1. MgSc2Pd3 (P4/mmm): MACE-MPA-0 (machine-learned potential) volume 17.5 Å³ per atom
2. orthorhombic MoPt2Si2Ge (Pmc21): SevenNet-0 (machine-learned potential) volume 15.5 Å³ per atom